Calculated properties

Formula, Symmetry, Functional, Result
YScWO6, P-31c, r2SCAN shifted to the HSE06 gap, refractive index at long wavelengths 2.10; electronic permittivity 4.40; refractive index at 589 nm 2.16; birefringence at long wavelengths 0.089; birefringence at 589 nm 0.095; Abbe number 26
RhS4, P2_1/c, r2SCAN+rVV10, states at the Fermi level 0.57 per eV per atom
MgAuF6, C2/c, r2SCAN, mean Bader charge (Mg) 1.80 e; mean Bader charge (Au) 1.96 e; mean Bader charge (F) -0.63 e
Bi2RhS4Cl, C2/m, r2SCAN+rVV10, electron mass within layers 0.34 m_e; electron density of states mass 0.36 m_e; effective density of conduction states at 300 K 5.5e+18 per cm³; distance to the next conduction band 0.62 eV; hole mass 0.84 m_e; hole mass within layers 0.66 m_e